Calculated properties

[rev-vdW-DF2] CH3CH2CH2C/TiSi(210) (Si termination, lattice parameters b < c < a): minimum bond length from adsorbed-species carbon to surface silicon = 1.91 Å, minimum bond length from adsorbed-species carbon to surface titanium = 2.05 Å, minimum bond length from adsorbed-species hydrogen to surface titanium = 2.05 Å, length of the longest C-C bond within the adsorbed species = 1.54 Å, d(C–H) in the adsorbate = 1.16 Å
[rev-vdW-DF2] CH3CHCH2 adsorbed on RhSi(011) (MnP type, b < a < c setting) with Si termination: minimum bond length from adsorbed-species carbon to surface silicon = 1.95 Å, d(C–H) in the adsorbate = 1.10 Å, length of the longest C-C bond within the adsorbed species = 1.57 Å
[rev-vdW-DF2] CH3CHCH adsorbed on Si-terminated C49-TiSi2(021) (axes a < c < b): minimum bond length from adsorbed-species carbon to surface silicon = 1.86 Å, minimum bond length from adsorbed-species carbon to surface titanium = 2.45 Å, maximum C-H bond length within the adsorbate = 1.10 Å, length of the longest C-C bond within the adsorbed species = 1.50 Å
[rev-vdW-DF2] CH2CCHC adsorbed on the (010) surface of NiSi with mixed Ni/Si termination (lattice parameters b < a < c): minimum bond length from adsorbed-species carbon to surface silicon = 1.90 Å, minimum bond length from adsorbed-species carbon to surface nickel = 2.09 Å, length of the longest C-C bond within the adsorbed species = 1.48 Å, maximum C-H bond length within the adsorbate = 1.10 Å
[rev-vdW-DF2] CHOH adsorbed on Si-terminated tetragonal WSi2(112) (remark: the surface itself rearranges): minimum bond length from adsorbed-species carbon to surface silicon = 1.93 Å, d(C–H) in the adsorbate = 1.10 Å, d(C–O) in the adsorbate = 1.39 Å, d(O–H) in the adsorbate = 0.98 Å
[rev-vdW-DF2] CH2CHCHCCH2 adsorbed on Si-terminated PtSi(011) (axes b < a < c): minimum bond length from adsorbed-species carbon to surface silicon = 1.89 Å, length of the longest C-C bond within the adsorbed species = 1.49 Å
[rev-vdW-DF2] CH2CHC/HfSi(210) (Si termination, lattice parameters b < c < a): minimum bond length from adsorbed-species carbon to surface silicon = 1.89 Å, minimum bond length from adsorbed-species carbon to surface hafnium = 2.21 Å, length of the longest C-C bond within the adsorbed species = 1.42 Å, maximum C-H bond length within the adsorbate = 1.10 Å
[rev-vdW-DF2] CH2C adsorbed on Co/Si-terminated CoSi(100): minimum bond length from adsorbed-species carbon to surface silicon = 1.81 Å, minimum bond length from adsorbed-species carbon to surface cobalt = 1.96 Å, C–C bond length in the adsorbate = 1.39 Å, maximum C-H bond length within the adsorbate = 1.10 Å
[rev-vdW-DF2] CCHCHCHC adsorbed on Si-terminated hexagonal MoSi2(10-11): minimum bond length from adsorbed-species carbon to surface silicon = 1.83 Å, minimum bond length from adsorbed-species carbon to surface molybdenum = 2.36 Å, length of the longest C-C bond within the adsorbed species = 1.42 Å, maximum C-H bond length within the adsorbate = 1.10 Å
[rev-vdW-DF2] Cp adsorbed on Si-terminated CoSi2(111): minimum bond length from adsorbed-species carbon to surface silicon = 1.97 Å, minimum bond length from adsorbed-species carbon to surface cobalt = 2.12 Å, length of the longest C-C bond within the adsorbed species = 1.50 Å
[rev-vdW-DF2] CH* on the Ni-terminated δ-Ni2Si(100) surface (axes b < a < c): minimum bond length from adsorbed-species carbon to surface silicon = 1.89 Å, minimum bond length from adsorbed-species carbon to surface nickel = 1.95 Å, d(C–H) in the adsorbate = 1.10 Å
[rev-vdW-DF2] CH3C(C)C(CH2)CH3 on CsCl-structured RuSi(110), mixed Ru/Si termination: minimum bond length from adsorbed-species carbon to surface silicon = 1.85 Å, minimum bond length from adsorbed-species carbon to surface ruthenium = 2.06 Å, length of the longest C-C bond within the adsorbed species = 1.51 Å